DFT results

According to GGA-PBEsol, the TiVO₄(100) surface [P4̄2₁m] (6.8 Å thick film) has a mean distance to the nearest neighbour of 1.819 Å, a distance between the film's outermost nuclei of 6.452 Å and a shortest distance between two atoms of 1.740 Å. At the GGA-PBE level, the In₂AlP₂As(112̄0) surface [P3m1] (8.3 Å thick film) shows a mean distance to the nearest neighbour of 2.475 Å, a distance between the film's outermost nuclei of 7.230 Å and a shortest distance between two atoms of 2.337 Å. According to r²SCAN, the (100) surface of TaPt3 [Pmmn] (6.8 Å film) has a mean distance to the nearest neighbour of 2.697 Å, a distance between the film's outermost nuclei of 4.658 Å and a shortest distance between two atoms of 2.660 Å. According to GGA-PBE, a (110) film of TiNiGe2 (about 10 Å thick (on the ordered crystal's own axes), with Ir for the outermost Ni) has a mean distance to the nearest neighbour of 2.475 Å, a height between the outermost atoms of 8.166 Å and a distance from a replaced site to the nearest atom of the rest of the film of 2.418 Å.